| Formula | Space group | Case | Theory | Remark | Result |
|---|---|---|---|---|---|
| free-standing (101) slab of tetragonal (P42/nmc) HfO2 with 5 cation layers | - | Miller indices referred to a 3.6 × 3.6 × 5.2 Å cell, 4 HF adsorbed per 45 Å² surface cell on each side | r²SCAN+rVV10 | not checked against measurements; the bare film is only metastable; it may have no barrier to the lower form; sensitive to the arrangement of H; only metastable | change in ionization potential relative to the bare film (from the bulk VBM, averaged over both surfaces) -1.04 eV |
| reaction SiHCl3* → SiHCl2* + Cl* on Si-terminated IrSi(011) (axes b < a < c) precovered with 3.8 PF3 per nm² | - | surface cell area 1.57 nm² | RPBE//rev-vdW-DF2 | a lower path, on which other bonds change too, may exist | ETS − E(gas-phase reactant) 2.40 eV |
| Si-O bond breaking by H3PO4(aq) in SiO2 modeled as a Si(OSiH3)(OH)2-OSiH3 cluster | - | 1 extra explicit H2O, 1 M etchant, associative mechanism | LC-ωPBE-D3(BJ)/SMD//B3LYP-D4 | this method missed its lab check; the change with temperature is unreliable | log10(k_Eyring/s⁻¹) per bond at 80 °C with 1 mol/L etchant -0.4; log10(k_Eyring/s⁻¹) per bond at 160 °C with 1 mol/L etchant -0.1 |
| α-cristobalite SiO2(101) with 4.9 single silanols per nm² | - | band of the O-H stretch of weakly hydrogen-bonded OH bonded to Si (the 3rd highest in wavenumber of 3 such; one mode per cell) at the reacting site after the step Zr-O-H* + HfCl4 → Zr-O-HfCl3* + HCl (earlier: ZrCl4 binds at O-H and loses Cl as HCl, then H2O replaces the grafted group's Cl with OH, releasing HCl (three times)), 1.6 nm² cell | GGA-PBEsol | the product may have lower forms | average interatomic distance in the bonds that stretch 0.988 Å |
| clean (0001) surface of β-Si3N4 | - | O atom (bonded to C and Ti; one of 2 alike) of intact adsorbed Ti(OiPr)4, θ = 0.67 nm⁻² | PBEsol ΔSCF on r²SCAN+rVV10 geometries | its lab check passed, but had no case like this; the surface is metastable, as it has a lower form | O 1s binding energy (referenced to the vacuum level of the adsorbate-free surface, calibrated to one measured line) 537.18 eV |
| InGaZnO4 | P2/m | Ga_{Zn}–W_{In} center, ordered cation arrangement, at the In site with 6 O nearest neighbours, mean distance 2.19 Å, net magnetization 1 μB in charge state +3 and 2 μB in charge state +2 | r²SCAN | the pair isn't bound at some charges; such energies were too low in their lab check | Franck-Condon photoionization energy for electron release from charge +2 1.12 eV; classical (Franck-Condon) emission energy for radiative hole capture at charge +2 0.67 eV |
| amorphous In-Ga-Zn oxide (In:Ga:Zn = 1:2:1) | - | Ga atom (bonded to 4 O; 2.55 Å from the defect) at interstitial H (charge -1; as H on metal; nearest metals In at 1.7 Å, Ga at 1.8 Å, Ga at 2.5 Å, Zn at 3.1 Å and Ga at 3.4 Å) | r²SCAN | not checked against measurements; a learned potential made the glass; usually not the lowest form at this charge; includes a lasting rearrangement of the glass; without the cell's charged background, about 0.2 eV higher per unit of positive charge; with the core hole its sign may differ | initial-state Ga 1s core-level binding energy shift relative to the Ga average in the defect-free film -0.12 eV; Ga 1s binding energy shift in the initial-state approximation, relative to the same atom without the defect -0.31 eV |
| GaAs | F-43m | H interstitial at the As-core Lomer dislocation, Burgers vector 1/2⟨110⟩, line along ⟨110⟩, glide plane (001), core structure: 5/7 ring, one defect per 16.0 Å of line | r²SCAN | not checked against measurements; the crystal between the cell's cores is strongly sheared | ε(+1/-1) − E_VBM in the bulk 0.70 eV |
| AlH3(N(CH3)3) adsorbed on Mo(110) precovered with 8.0 Cl per nm² | - | 1.12 nm² cell | optB88-vdW//rev-vdW-DF2 | the same calculation in rev-vdW-DF2 missed its lab check on clean surfaces; the layer rearranges into a higher form than its reference, and a lower one may exist; it may split as it lands; an adsorbed state may be short-lived | shift in adsorption energy vs. the clean surface (positive if weaker) 1.68 eV |
| isolated Ti adatom on Cu(100) under 1.5% biaxial tensile strain | - | - | r²SCAN+rVV10 | - | closest Cu separation at the energetically most favourable adsorption site 2.51 Å; adatom height at the lowest-energy site, relative to the outermost atom of the clean surface 1.71 Å; Bader charge at the most stable site 0.96 e; magnitude of the adatom's Hirshfeld magnetic moment (spin only) at the lowest-energy site 1.83 Bohr magnetons |
| cubic Y2O3 | - | Ca_{Y}–Zr_{Y} center, charge +1, spin 1/2, on the Y site with 6 O at a mean 2.28 Å and the Y site with 6 O at a mean 2.28 Å, about C1 symmetry, nucleus: Y with 6 O at 2.17 to 2.54 Å, 2.54 Å from the atom with the most spin | DD-PBE0 on HSE06 geometries | the isotropic part lacks core polarization | isotropic HFCC of ⁸⁹Y 8.29 MHz; ⁸⁹Y dipolar hyperfine coupling constant T (A∥ = A_iso + 2T) -2.09 MHz |
| hydroxylated α-Al2O3(1-102) slab with a terminal OH density of 4.1 nm⁻² and a bridging OH density of 4.1 nm⁻² | - | etch step *Al + *OH + HF(g) + HF(g) → *Al-F + HF(g) + H2O(g) (HF turning OH into H2O, with a second HF as the proton's relay), 1.22 nm² surface cell | r²SCAN+rVV10 | - | change in outward dipole moment per cell after the reaction step and removal of any gaseous product, relative to the surface before the step -0.17 e Å |
| WSi2 | I4/mmm | freestanding 2.95 nm thick membrane with (110) surface orientation, made, 13 atomic layers thick, [1-10] transport direction, T = 300 K | r²SCAN | not checked against measurements | ballistic Landauer conductance per unit width at μ − EF = -0.2 eV 9.67 G₀/nm; ballistic Landauer conductance per unit width at μ − EF = -0.1 eV 7.44 G₀/nm; ballistic Landauer conductance per unit width at μ − EF = +0.1 eV 10.0 G₀/nm; ballistic Landauer conductance per unit width at μ − EF = +0.2 eV 11.0 G₀/nm |
| clean monoclinic ZrO2(-111) slab | - | surface Zr atom (bonded to 5 O, and to O of the adsorbate; 1.1 Å below the adsorbate-free surface's top heavy atom) beside intact adsorbed EtCOOH, θ = 0.75 nm⁻² | r²SCAN ΔSCF on r²SCAN+rVV10 geometries | its lab check passed, but had no case like this; at best metastable, as a reacted form is lower; a bond of the surface opens; less sure for a transition metal in a compound | Zr 3d5/2 binding energy shift relative to the substrate peak -0.11 eV; ΔBE_initial(Zr 3d5/2) vs. substrate peak -0.27 eV; Zr 3d5/2 XPS shift due to final-state effects, measured from the substrate's own peak 0.16 eV |
| Cl/Si(100) at a coverage of 10.2 nm⁻² (substrate initially bare with p(2×2) buckled dimers) | - | recoil ejection of Si from the surface, kick along the outward normal to the Si atom and not to its ligands, which has 1 Si-Si and 3 Si-Cl bonds to the surface or its ligands and lies 1.03 Å below the highest atom, 1.18 nm² cell at 0 K | r²SCAN molecular dynamics | this method missed its lab check on differences between elements' cohesive energies; it passes close to another atom; from the kinematics of one elastic head-on hit from behind, so not a sputtering threshold | lowest helium ion kinetic energy that can impart the threshold recoil 9.69 eV; lowest neon ion kinetic energy that can impart the threshold recoil 4.35 eV; lowest argon ion kinetic energy that can impart the threshold recoil 4.36 eV; lowest krypton ion kinetic energy that can impart the threshold recoil 5.63 eV; lowest xenon ion kinetic energy that can impart the threshold recoil 7.29 eV; electron energy at which the maximum energy transfer T_max equals the threshold recoil energy 51.6 keV |
| bare Ta(110) | - | surface Ta atom (bonded to 10 Ta, and to N of the adsorbate; 0.1 Å above the adsorbate-free surface's top heavy atom) beside intact adsorbed aniline, coverage 0.81 per nm² | r²SCAN on r²SCAN+rVV10 geometries | - | Bader atomic charge q(Ta) in the electronic ground state 0.14 e; final-state Bader charge of Ta, including the core-hole charge -0.56 e |